Computed values

| Compound | Symmetry | Case | Method | Result |
|---|---|---|---|---|
| HfBeB | P63/mmc | (20-23) surface | r²SCAN | surface energy 2.9 J/m2 |
| Ti2CuSi2(112) | #12 | - | r²SCAN | surface energy 1.9 J/m2 |
| beta-GaS | - | - | r2SCAN+rVV10 | energy of a vacancy of S in a face 3.27 eV |
| Pb2Zr3S8 | #12 | - | G0W0 with spin-orbit coupling | theoretical band gap 1.9 eV |
| Ga2AlTe3 | #12 | - | r2SCAN+rVV10 | energy of formation -0.4 eV/atom |
| Zr5S2(11-1) | #15 | - | r2SCAN+rVV10 | work function 3.4 eV |
| Ba3Sb2O | #55 | - | G0W0 with spin-orbit coupling | theoretical band gap 1.2 eV |
| Ca8La8Mn7Fe8VO48 | #1 | - | r2SCAN+U | volume 11 Å³/atom |